Bi2S6SbY [No. 8], free-standing 2D crystal, number of layers: 1 by vdW-DF-C09 -> calculated E_gap 1.1 eV
MoSeTe [No. 12], free-standing 2D crystal, number of layers: 2 by r2SCAN+D3(BJ) -> cleaving energy 0.4 J m-2
Ga2InP3 [No. 8] by DFT (r2SCAN) -> avg. distance from P to its 4 NNs 2.425 angstrom
GePdPtSi [No. 31], Ga_Ge center, Ga doping level: 12.5% by DFT (r2SCAN) -> cell parameter a 3.563 angstrom, lattice constant b 5.734 angstrom, unit-cell edge length c 6.108 angstrom, mean distance between the dopant and its 8 nearest neighbours 2.676 angstrom, ΔV_atom/V_atom -0.286 %
alpha-F2Pb, (010) slab, 5.8 Å thick by HSE06@PBE -> calculated direct band gap 5.728 eV; vs expt.: bulk F2Pb (cubic, Fm-3m): band gap = 5.0 eV
LiNaNb2O6 [No. 146] by PBEsol+D3(BJ)-ATM -> Debye characteristic temperature from elastic data 455.2 K
Mg4Se3S [Pm-3m], Sb substituting for S, 1 in 4 by DFT (LDA) -> calculated largest gap near E_F 1.011 eV, calculated electronic gap between occupied and empty levels 0.000 eV
hexagonal close-packed Zn, (10-10) slab, 6.8 Å thick by DFT-PBEsol -> work function Φ 4.5 eV; vs expt.: Zn (P63/mmc): work function = 4.34 eV (photoelectric)
wolframite-type NiO4W, (001) slab, 7.3 Å thick by DFT (LDA) -> highest spin moment of any atom 1.437 μB
tetragonal KNbO3 by DFT-PBEsol -> one-third of the trace of the high-frequency dielectric tensor 5.802, long-wavelength refractive index n_∞ averaged over polarisation directions 2.409; vs expt.: KNbO3 (Amm2): electronic permittivity = 4.69, refractive index = 2.2912 (single crystal, at 600 nm)
O4TaY [No. 119], V_O^0 center (next to 2 Ta), supercell size: 30 atoms by optB88-vdW (remark: doubtful) -> net spin magnetic moment per cell 0.214 μB, highest spin moment of any atom 0.054 μB
Ti2CN [R-3m], neutral O interstitial, 28-atom cell, from the pure elements by MACE-MPA-0 (machine-learned potential) -> formation enthalpy 1.4 eV
CoGe3Pd2Ti3 [No. 38] by DFT-PBE (remark: doubtful: it includes the strain energy of another functional's geometry) -> alloy formation enthalpy from the P31m parent compounds TiPdGe and TiCoGe 9.900 meV per atom
CSiV2 [No. 166], (11-20) slab, 4.3 Å thick by DFT (r2SCAN) -> work function Φ 3.9 eV
Co3Fe [No. 221], (111) slab, 4.0 Å thick by DFT-PBEsol (remark: doubtful) -> total magnetic moment per atom 1.9 μ_B/atom
AlGaTi2 [No. 47], (110) slab, 6.9 Å thick by DFT-PBE -> work function Φ 4.1 eV